Computed values

With DFT (r2SCAN), we obtain for PdAu4Be5 (P4/mmm) an Allen-Dynes logarithmic average frequency ωln calculated with the r2SCAN functional of 12.7 meV, a r2SCAN London penetration depth λL in the clean limit of 30 nm, a r2SCAN superconducting coherence length in the clean limit of 305 nm, a relative spread of the superconducting gap Δk across the Fermi surface in r2SCAN of 29 % and a λ⟨ω²⟩ (r2SCAN) of 360 meV².
Calculations on orthorhombic HoScRu2B4 (No. 31) with DFT (r2SCAN) yield an Allen-Dynes logarithmic average frequency ωln calculated with the r2SCAN functional of 27.1 meV, a r2SCAN London penetration depth λL in the clean limit of 150 nm, a r2SCAN superconducting coherence length in the clean limit of 5 nm, a relative spread of the superconducting gap Δk across the Fermi surface in r2SCAN of 41 %, a λ⟨ω²⟩ (r2SCAN) of 1566 meV² and a μ₀H_c(0 K) of 318 mT.
Calculations on rhombohedral Ba4PtTe (No. 166) with DFT (r2SCAN) yield an Allen-Dynes logarithmic average frequency ωln calculated with the r2SCAN functional of 7.0 meV and a λ⟨ω²⟩ of 11 meV².
With DFT (r2SCAN), we obtain for CsCl-type TbAl an Allen-Dynes logarithmic average frequency ωln calculated with the r2SCAN functional of 10.9 meV and a λ⟨ω²⟩ (r2SCAN) of 73 meV².
With DFT (r2SCAN), we obtain for orthorhombic Sr2Pt2Au (No. 71) an Allen-Dynes logarithmic average frequency ωln calculated with the r2SCAN functional of 7.8 meV and a λ⟨ω²⟩ of 25 meV².
Calculations on TaNb3C4 (Pm-3m) with DFT (r2SCAN) yield an Allen-Dynes logarithmic average frequency ωln calculated with the r2SCAN functional of 23.7 meV, an intrinsic London penetration depth of 36 nm, a r2SCAN superconducting coherence length in the clean limit of 37 nm, a relative spread of the superconducting gap Δk across the Fermi surface in r2SCAN of 27 % and a λ⟨ω²⟩ (r2SCAN) of 1324 meV².
With DFT (r2SCAN), we obtain for tetragonal HfTa2Nb5 (No. 123) an Allen-Dynes logarithmic average frequency ωln calculated with the r2SCAN functional of 11.1 meV, a r2SCAN London penetration depth λL in the clean limit of 44 nm, a r2SCAN superconducting coherence length in the clean limit of 13 nm, a relative spread of the superconducting gap Δk across the Fermi surface in r2SCAN of 17 %, a λ⟨ω²⟩ (r2SCAN) of 316 meV² and a pair-breaking current density in the absence of defects of 423 MA/cm².
Calculations on hexagonal Tb3Al (No. 194) with DFT (r2SCAN) yield an Allen-Dynes logarithmic average frequency ωln calculated with the r2SCAN functional of 7.6 meV, a r2SCAN London penetration depth λL in the clean limit of 85 nm, a r2SCAN superconducting coherence length in the clean limit of 48 nm, a relative spread of the superconducting gap Δk across the Fermi surface in r2SCAN of 25 % and a λ⟨ω²⟩ (r2SCAN) of 99 meV².
Calculations on hexagonal Ta2V3Ge (No. 194) with DFT (r2SCAN) yield an Allen-Dynes logarithmic average frequency ωln calculated with the r2SCAN functional of 18.0 meV, a r2SCAN London penetration depth λL in the clean limit of 88 nm, a r2SCAN superconducting coherence length in the clean limit of 13 nm, a relative spread of the superconducting gap Δk across the Fermi surface in r2SCAN of 31 % and a λ⟨ω²⟩ (r2SCAN) of 455 meV².
With DFT (r2SCAN), we obtain for hexagonal Zr3NiRuRhIn3 (No. 174) an Allen-Dynes logarithmic average frequency ωln calculated with the r2SCAN functional of 9.5 meV, a r2SCAN London penetration depth λL in the clean limit of 114 nm, a r2SCAN superconducting coherence length in the clean limit of 33 nm, a relative spread of the superconducting gap Δk across the Fermi surface in r2SCAN of 44 % and a λ⟨ω²⟩ (r2SCAN) of 160 meV².